| crystal | symmetry | theory | result |
|---|---|---|---|
| Hf₄GaP | I422 | DFT-r2SCAN | number of electrons in occupied 5d states per Hf atom 3.1; E_F-referenced center of mass of the occupied Hf 5d partial DOS -1.73 eV; number of electrons in occupied 4s states per Ga atom 1.1; E_F-referenced center of mass of the occupied Ga 4s partial DOS -6.72 eV; number of electrons in occupied 4p states per Ga atom 2.5; E_F-referenced center of mass of the occupied Ga 4p partial DOS -2.87 eV |
| Sc₅Mg₂Co₂Pd | P4/mbm | DFT-r2SCAN | EFG V_zz (Mg) -0.67 ×10²¹ V/m²; asymmetry parameter of the electric field gradient at Mg 0.13; unsigned quadrupole coupling constant (QCC) of Mg 3.24 MHz; highest NQR transition frequency for Mg 0.969 MHz; EFG V_zz (Co) 5.52 ×10²¹ V/m²; asymmetry parameter of the electric field gradient at Co 0.68 |
| LiBiMgF₆ | P-31c | DFT-r2SCAN | EFG V_zz (F) 5.59 ×10²¹ V/m²; asymmetry parameter of the electric field gradient at F 0.52 |
| CsHg₂InBr₈ | P-1 | r2SCAN+rVV10 | avg. Bader charge (Cs) 0.87 e; avg. Bader charge (Hg) 0.72 e; avg. Bader charge (In) 1.50 e; avg. Bader charge (Br) -0.48 e |
| CaCu₂BS₄ | I-42m | DFT-r2SCAN | density of states at the Fermi energy 0.48 per eV per atom |
| BaPb₄Zr₂Ti₃O₁₅ | Pm | DFT-r2SCAN | energy above hull (E_hull) 26 meV atom⁻¹; cohesive energy per atom 6.03 eV atom⁻¹; D_calc 7.43 g/cc; ΔE_f with SOC -2.720 eV atom⁻¹ |
| Ba2FeGe2O7 | P-421m | r2SCAN+U | number of electrons in occupied 5p states per Ba atom 5.9; centre of gravity of the occupied Ba 5p states with respect to the top of the valence band -12.30 eV; number of electrons in occupied 3d states per Fe atom 6.2; centre of gravity of the occupied Fe 3d states with respect to the top of the valence band -3.40 eV; number of electrons in occupied 4s states per Ge atom 0.5; centre of gravity of the occupied Ge 4s states with respect to the top of the valence band -8.60 eV |
| Rh3Zn2Ge | Cmmm | DFT-r2SCAN | lightness (L*) 76; CIE 1976 a* coordinate -1; CIELAB b* 0.00; chroma (C*_ab) 1 |
| Fr2RbYBr6 | Fm-3m | r2SCAN+rVV10 | number of electrons in occupied 4p states per Rb atom 6.0; centre of gravity of the occupied Rb 4p states with respect to the top of the valence band -8.70 eV; number of electrons in occupied 4d states per Y atom 1.7; number of electrons in occupied 4p states per Br atom 5.6; centre of gravity of the occupied Br 4p states with respect to the top of the valence band -0.90 eV |
| Na₂LiCaCl₅ | Cmc2₁ | r2SCAN+rVV10 | shortest Li–Cl bond length 2.28 Å; shortest Ca–Cl bond length 2.67 Å; shortest Na–Cl bond length 2.77 Å |
| Cs₃In₂I₇ | I4/mmm | r2SCAN+rVV10 | free-carrier plasma energy without interband screening 2.34 eV; smallest eigenvalue of the unscreened plasma frequency tensor 0.16 eV; lowest plasmon frequency 1.37 eV; threshold photon energy ħω_ib for interband absorption 2.30 eV; extent of the optically clear region above the plasmon energy 0.94 eV; absorptance averaged over the solar spectrum in the opaque limit 75 % |
| Ba₂Cu₃AgAs₄ | P-4m2 | DFT-r2SCAN | lightness (L*) 61; CIE 1976 a* coordinate 1; CIELAB b* -10; chroma (C*_ab) 10 |
| TlFe(SeO₄)₂ | R-3 | DFT-HSE06 | largest sphere-integrated Fe moment magnitude 4.10 μ_B |
| MoCrIr6 | P4/mmm | DFT-r2SCAN | imaginary part of the interband dielectric function at 0.5 eV 88; imaginary part of the interband dielectric function at 0.75 eV 58; imaginary part of the interband dielectric function at 1 eV 50; imaginary part of the interband dielectric function at 1.25 eV 45; imaginary part of the interband dielectric function at 1.5 eV 42; imaginary part of the interband dielectric function at 2 eV 44 |
| Rb₃VS₄ | Pnma | r2SCAN+rVV10 | linear pressure coefficient of E_g -1.3 meV/GPa; computed volumetric deformation potential of the energy gap 0.03 eV; computed derivative of the smallest direct gap with respect to ln V 0.03 eV; K 21.3 GPa |
| Li7(NH)3(NH2) | Pna21 | r2SCAN+SOC | E_g (r2SCAN+SOC) 2.98 eV |